With DFT-r2SCAN, we obtain for Ga4AlP5 [I-4m2] (at 4.5 GPa) (remark: doubtful) a refractive index at 193 nm of 1.764.